Calculations on ruthenium replacing indium in InP (total magnetic moment 0 μB for q = +1 and 1 μB for q = 0) with DFT-HSE06 (remark: such barriers missed their lab check, and real ones can be far lower) yield an Eb (Marcus), electron capture, q = +1 of 0.13 eV, a classical hole trapping barrier from configuration-coordinate potential energy curves, defect charge 0 before capture of 0.63 eV and a Marcus barrier for hole capture in charge state 0 of 0.51 eV.
With r2SCAN-D4/SMD//B3LYP-D4, we obtain for In(OH)2(H2O)–SbH2 + H3O⁺(aq) (In–Sb acid hydrolysis, InSb cluster model) (1 M etchant, +3 explicit H2O, hydrolytic cleavage) (remark: this method missed its lab check; the change with temperature is unreliable; the metal has fewer neighbors than in many solids, so may react far more easily than its film; the metal may hold too few waters; ωB97M-V's barriers on metals are below measured ones) a log10 of the per-bond transition state theory rate in s⁻¹ at 80 °C in 1 M etchant of -5.8 and a log10 of the per-bond transition state theory rate in s⁻¹ at 160 °C in 1 M etchant of -2.7.
With optB88-vdW//rev-vdW-DF2, we obtain for surface decomposition of CH3CH(CH3)NC(CH3)NC(CH3)CH3* to CH3CH(CH2)NC(CH3)NC(CH3)CH3* + H* on the Al termination of NiAl(100) (remark: the same calculation in rev-vdW-DF2 missed its lab check) an activation energy (Ea) relative to the adsorbed reactant state of 1.18 eV and an ETS − E(gas-phase reactant) of -2.52 eV.
Calculations on calcium replacing hafnium adjacent to titanium replacing hafnium in monoclinic HfO2 (charge -1, spin 1/2, about C1 symmetry, nucleus: Ti with 6 O at 1.84 to 2.16 Å, part of the defect, 2.78 Å from the atom with the most spin) with DD-PBE0 on HSE06 geometries (remark: transition-metal guests' couplings missed their lab check; this charge is never the stable one) yield an isotropic hyperfine parameter a for ⁴⁷Ti of 2.06 MHz and a ⁴⁷Ti anisotropic hyperfine coupling b (A∥ = a + 2b) of 0.10 MHz.
With DD-PBE0 on HSE06 geometries, we obtain for hafnium replacing aluminum adjacent to nitrogen replacing oxygen in α-Al2O3 (charge -1, spin 1/2, about C1 symmetry, nucleus: O with 3 Al at 1.81 to 1.94 Å and 1 Hf at 2.07 Å, 2.07 Å from the atom with the most spin) an a_iso(¹⁷O) of 2.17 MHz, an electron–nuclear dipolar coupling constant T for ¹⁷O (A∥ = A_iso + 2T) of -6.88 MHz, a ¹⁷O NQCC of 2.13 MHz and a Voronoi spin population of the atom of 0.077 electrons.
Calculations on F loss from SiF4* to give SiF3* and F* on the Si-terminated (210) facet of HfSi (axis convention b < c < a) with optB88-vdW//rev-vdW-DF2 (remark: the same calculation in rev-vdW-DF2 missed its lab check; DFT didn't follow the whole path) yield an activation energy (Ea) relative to the adsorbed reactant state of 0.17 eV and an ETS − E(gas-phase reactant) of -0.29 eV.
With r2SCAN with a full core hole, we obtain for an O atom (neighbours In at 2.04 Å (which has 5 O), In at 2.10 Å (6 O), In at 2.11 Å (6 O)) in amorphous InGaO_x (In/Ga = 1/1) (undefected host, quenched structure no. 5, broadening width 1 eV, energies corrected to reproduce the experimental peak in ZnO) (remark: such values missed their lab check; a learned potential made the glass) an O K-edge absorption threshold (taken at a cross-section of 0.25 Mb) of 531.62 eV, a normalized first moment of the O K-edge XAS spectrum over 528–548 eV of 538.35 eV, a position of the 1st of 3 absorption peaks at the O K edge of 533.2 eV, an O K-edge XAS peak position (peak 2 of 3) of 538.0 eV and an E_peak (O K-edge absorption, peak 3 of 3) of 546.2 eV.
With LAK on r2SCAN geometries, we obtain for an O atom (bonded to 2 In and 2 Zn at 1.91 to 2.24 Å) in amorphous phase of In-Ga-Zn-O with 3:1:1 cation stoichiometry (non-defective cell, melt-quench realization 8) (remark: such values missed their lab check; a learned potential made the glass) a ¹⁷O quadrupolar coupling constant C_Q of 2.16 MHz.
With HISS, we obtain for an N vacancy with added 2 F near the interface of HfO2 on GaN(0001) (1.5 Å into the GaN from interface 1, the Ga face, (0001), of GaN against HfO2) (remark: one site in one model; includes a wider rearrangement of the stack; the same calculation in HSE06 missed its lab check) a +1/-1 trap level above the GaN valence band edge of 3.98 eV.
With DFT-HSE06, we obtain for calcium replacing gallium adjacent to fluorine replacing nitrogen in GaN (charge 0, spin 1/2, about C1 symmetry, nucleus: Ga with 3 N at 1.96 Å, with the most spin) (remark: this charge is never the stable one; the isotropic part lacks core polarization) a ⁶⁹Ga principal hyperfine coupling constant (smallest in magnitude) of 2011 MHz, a ⁶⁹Ga A-tensor eigenvalue of intermediate magnitude of 2013 MHz and a largest-magnitude principal value of the ⁶⁹Ga hyperfine tensor of 2307 MHz.
Calculations on rhodium replacing yttrium in YAG (Y3Al5O12) (space group No. 230) with DD-RSH-CAM yield a distance between Rh and its nearest neighbor O in the +2 charge state of 1.96 Å, a Rh off-site displacement, q = +2 of 0.56 Å, a distance between Rh and its nearest neighbor O in the +1 charge state of 1.97 Å, a Rh off-site displacement, q = +1 of 0.54 Å, a distance between Rh and its nearest neighbor O in the 0 charge state of 2.06 Å and a Rh off-site displacement, q = 0 of 0.31 Å.
With DD-PBE0, we obtain for H_i in a-In-Sn-O (In:Sn = 5:1) (155-atom model no. 4, EF = E_CBM, chemical potential from ½H2) (remark: a learned potential made the glass; not checked against measurements) a formation energy of the most favorable site in the +1 charge state of -1.62 eV and an E_form at the most stable site (q = -1, hydride only for q = -1) of 0.50 eV.
With binary-encounter-Bethe (BEB) theory on G0W0 levels//ωB97X-D3(BJ), we obtain for gaseous Rh(PF3)2 (name: bis(trifluorophosphine)rhodium) (remark: not checked against measurements) a kiz (Maxwellian, Te = 2 eV) of 6.4e-16 m³/s, a kiz (Maxwellian, Te = 3 eV) of 4.1e-15 m³/s, a kiz (Maxwellian, Te = 5 eV) of 2.3e-14 m³/s and a kiz (Maxwellian, Te = 10 eV) of 1.1e-13 m³/s.
With G0W0@ωB97X-D3(BJ)//ωB97X-D3(BJ), we obtain for gaseous AlCl(OiPr) (name: chloro(isopropoxo)aluminium) (remark: not checked against measurements) an EB of occupied level 13 (numbered from the HOMO, degenerate levels grouped) of 22.6 eV, an EB of occupied level 14 (numbered from the HOMO, degenerate levels grouped) of 24.7 eV, an EB of occupied level 15 (numbered from the HOMO, degenerate levels grouped) of 24.7 eV and an EB of occupied level 16 (numbered from the HOMO, degenerate levels grouped) of 30.6 eV.
With r2SCAN+rVV10, we obtain for rutile TiO2 with 1 Bi for Ti and 1 F for O in 16 formula units (lowest arrangement found, stress-free, space group Fmm2, the ideal rutile cell's axes a ≤ b) (remark: this method missed its lab check; the rutile cell can't hold a distortion that may lower it; functionals disagree on whether it's polar; the cell is polar, so this may be a frozen ferroelectric's response; undoped rutile TiO2 comes out much too soft) a polar soft-mode frequency ωSM along a of 29 cm⁻¹, a soft TO mode frequency for E ∥ b of 29 cm⁻¹, a soft-mode frequency along the c axis of 39 cm⁻¹, a relative weight of the soft mode in the phonon part of the permittivity (E ∥ a) of 0.13, a fraction of the b-axis ionic permittivity due to the soft mode of 0.13 and a ratio of the soft-mode dielectric strength to the ionic permittivity along c of 0.74.
With DD-r2SCAN, we obtain for C on O's site in hexagonal La2O3 (space group P-3m1) (net spin 0 μB at charge +6 and 1 μB at charge +5, in a metastable form at charge +5) (remark: it has rearranged away from the named sites; one charge is never the lowest (negative U); an unsure charge correction; one vibration describes it poorly; such values missed their lab check) a Huang–Rhys S of the final charge state +6 after a vertical transition at the geometry of charge state +5 of 53, an energy of the effective phonon mode at charge +6, 1D configuration coordinate for the +6/+5 transition of 17 meV, a Huang–Rhys S of the final charge state +5 after a vertical transition at the geometry of charge state +6 of 54, an energy of the effective phonon mode at charge +5, 1D configuration coordinate for the +6/+5 transition of 19 meV and an emission FWHM at 0 K for electron capture in charge state +6 of 0.39 eV.
Calculations on the etch reaction MgF2(s) + 2 CH3COOH(g) → Mg(CH3COO)2(g) + 2 HF(g) of crystalline MgF2 (space group P42/mnm) with HSE06-D3(BJ)//r2SCAN+rVV10 (remark: only r2SCAN+rVV10 has a lab check's verdict) yield an energy of the overall reaction per atom removed of 3.29 eV.
Calculations on the etch step (*Ge)2(*SiH)Ge• + CH3F(g) → (*Ge)2(*SiH)GeF + CH3(g) (the dangling bond taking F from CH3F) on (100)-oriented Si0.5Ge0.5 with a 2×1 surface whose dimer atoms each carry one H (A_cell = 1.22 nm²) with transition-state theory on rev-vdW-DF2//r2SCAN+rVV10 (remark: r2SCAN+rVV10 missed its lab check on barriers; one random arrangement of the alloy; semilocal DFT tends to lower or remove radicals' barriers) yield a base-10 logarithm of the reaction rate in s⁻¹ per unoccupied site, starting from the gaseous reactant at 1 Torr and 25 °C of -7.4, a base-10 logarithm of the reaction rate in s⁻¹ per unoccupied site, starting from the gaseous reactant at 1 Torr and 250 °C of -2.4, a base-10 logarithm of the reaction rate in s⁻¹ per unoccupied site, starting from the gaseous reactant at 1 Torr and 600 °C of 0.6, a log10 of the rate constant in s⁻¹ for reaction from the adsorbed state at 25 °C of -1.2 and a log10 of the rate constant in s⁻¹ for reaction from the adsorbed state at 250 °C of 4.9.
Calculations on chromium replacing tin in rutile SnO2 (space group No. 136) (charge +2, spin 1, about C2v symmetry, nucleus: Sn with 6 O at 2.02 to 2.24 Å, 3.58 Å from the atom with the most spin, mean of 2 alike) with DD-PBE0 on HSE06 geometries yield a Voronoi spin population of the atom of 0.001 electrons.
Calculations on an O atom (bonded to 1 Ga and 2 Zn; 2.87 Å from the defect) at interstitial H (charge -1; as H on metal; nearest metals Zn at 1.7 Å, Ga at 1.8 Å, Ga at 2.7 Å, Zn at 2.8 Å and Zn at 3.0 Å) in amorphous GaZnO_x (Ga/Zn = 1/2) with DFT-r2SCAN (remark: such values missed their lab check; a learned potential made the glass; usually not the lowest form at this charge; includes a lasting rearrangement of the glass) yield a ¹⁷O quadrupolar coupling constant C_Q of 4.22 MHz and an EFG asymmetry parameter η of 0.54.
Calculations on strontium and tantalum co-doped Hf0.5Zr0.5O2, antipolar orthorhombic phase (Pbca), at 3.12% and 6.25% of cation sites, respectively (no applied stress, one SQS realization with cell contents Zr15Hf14Ta2SrO64) with DFT-PBEsol (remark: not checked against measurements) yield an energy relative to the polar o-phase (Pca2_1) of -14.8 meV per formula unit.
Calculations on Zn on Al's site next to a vacancy of N in wurtzite AlN (space group P63mc) (net spin 1 μB at charge +1 and 0 μB at charge 0) with DFT-HSE06 yield a donor level (+/0) above Ev of 1.46 eV and a donor level (+/0) below Ec of 4.13 eV.
Calculations on a Zn atom (with a share of the trapped electrons; neighbours O at 2.01, 2.04 and 2.04 Å; nearest metal Zn at 2.45 Å; 1.74 Å from the defect) at an O vacancy holding one H (charge -1; as H on metal; the missing O was bonded to 4 Zn; nearest metals Zn at 1.7 Å, Zn at 1.7 Å, Zn at 1.9 Å, Zn at 2.3 Å and Zn at 3.2 Å) in amorphous InZnO_x (In/Zn = 1/2) with HSE06 on r2SCAN geometries (remark: such values missed their lab check; a learned potential made the glass; it may ionize in a larger cell; metals trap two of the electrons, and in HSE06 such forms are almost never as stable as charge +1) yield a ⁶⁷Zn quadrupole coupling constant (C_Q) of -13.4 MHz and an EFG asymmetry parameter η of 0.37.
Calculations on an O atom (bonded to 2 In and 1 Zn; 3.59 Å from the defect) at an O vacancy holding two H (charge +2; as one H on metal and a hydroxyl; the missing O was bonded to 3 In; nearest metals In at 2.0 Å, In at 2.3 Å, In at 2.7 Å, Zn at 2.8 Å and In at 3.5 Å) in amorphous InZnO_x (In/Zn = 5/1) with DFT-r2SCAN (remark: such values missed their lab check; a learned potential made the glass) yield a ¹⁷O quadrupolar coupling constant C_Q of 3.68 MHz and an EFG asymmetry parameter η of 0.15.
With HSE06 on r2SCAN geometries (VASP), we obtain for Te on Si's site at the triple Shockley stacking fault (5,3) on (0001) in SiC (space group P63mc) (4H polytype, Zhdanov numbers counted towards the Si face, charge 0) (remark: not checked against measurements) a segregation energy at the site closest to the fault plane (relative to the bulk cubic site, negative if bound) of -0.276 eV and a segregation energy at the most favorable site near the fault (relative to the bulk cubic site, negative if bound) of -0.357 eV.
Calculations on the [Pb(C2H7NO)2(H2O)]2+ cation in aqueous media (roughly square pyramidal, singlet, ligand bound by 2 alcohol OH and 2 amine N, protonated at coordinated alcohol O ×2; ligand, in any protonation state: ethanolamine) with ωB97M-V/SMD//B3LYP-D4 with no outer waters yield an IAO net charge q(Pb) of 1.23 e, a mean intrinsic atomic orbital charge per ethanolamine ligand of 0.35 e, an IAO charge on the water ligand of 0.08 e and an intrinsic atomic orbital (IAO) charge of the most positive hydrogen of 0.421 e.
With DFT-PBEsol, we obtain for wurtzite GaN alloyed with In at 16.7% of the cation sites ((0001) film, biaxial strain ε = +1%, one Ga40In8N48 quasirandom cell, lowest-lying unconstrained +P to −P path found, 48 f.u.) (remark: not checked against measurements) a switching barrier Eb of 105.9 meV per formula unit.
With r2SCAN+rVV10//rev-vdW-DF2, we obtain for the reaction Ru(dmbd)(CO)2* → Ru(dmbd)(CO)* + CO* on Al/Ru-terminated RuAl(110) (dmbd: 2,3-dimethylbutadiene) (remark: this method puts whole depositions too far uphill; the slab's lower magnetic state isn't used) a reaction energy relative to isolated adsorbed species, without coadsorbate interactions of -0.29 eV.
With DFT-HSE06, we obtain for a near-interface V_O–F defect in the m-HfO2(001)/a-SiO2 stack (defect depth 0.5 Å from interface 2, host m-HfO2) (remark: one site in one model) a net spin polarization N↑ − N↓ in charge state +1 of 0.00 Bohr magnetons, a shortest bond length of the F atom, to Si, charge state +1 of 1.716 Å and a q_IAO(F), charge state +1 of -0.49 e.
Calculations on Nb migration by the interstitial mechanism in TiTaN2 (space group I41/amd) (an ordered alloy) with optB86b-vdW on r2SCAN geometries (remark: not checked against measurements) yield a 3D migration barrier of 1.88 eV, a dissolution energy of Nb at the rate-limiting saddle point (reference: bulk niobium) of 10.12 eV, an E_int − E_min, with E_int for the true interstitial and E_min for the lowest-energy form, on a host site of 0.77 eV and a migration barrier for purely interstitial diffusion, without occupying a host lattice site of 1.11 eV.
With r2SCAN+rVV10, we obtain for Mn diffusion along the coherent interface of Cu(111) with two sheets of h-BN (1:1 coincidence cell, rotation angle 0°, BN strained by 0.7% and 0.7%) (remark: the same calculation in r2SCAN missed its lab check; an idealized interface) a segregation energy referenced to the solute's lowest-energy site in bulk Cu (negative values favor segregation) of -0.09 eV.
With rev-vdW-DF2, we obtain for interstitial H inside the layer in free-standing monolayer GaSe (remark: such values missed their lab check) a transition level (+/-) above Ev of 1.18 eV, a transition level (+/-) below Ec of 0.69 eV and a CTL (+1/-1) w.r.t. vacuum of -4.84 eV.